Simulation summary

Task: estimate the DFT-PBEsol result for a neutral N vacancy (VN) (site 1 of 3) in ordered Sc$_{0.6}$Al$_{0.4}$N in No. 12 (supercell size: 30 atoms).
Answer: average outward displacement of the defect's nearest neighbors 0.074 angstrom and largest displacement magnitude among host-lattice atoms 0.119 angstrom

Q: What does DFT-PBEsol give for a neutral C-on-N antisite defect (CN) in Nb$_2$CN in No. 59 (supercell size: 32 atoms)?
A: The average outward displacement of the defect's nearest neighbors is -0.055 angstrom and the largest displacement magnitude among host-lattice atoms is 0.071 angstrom.